compound & space group & theory & volume [Å³/atom] \\
\hline
CdIn$_2$GeN$_4$ & I$\bar{4}$2m & r2SCAN+rVV10 & 14.2 \\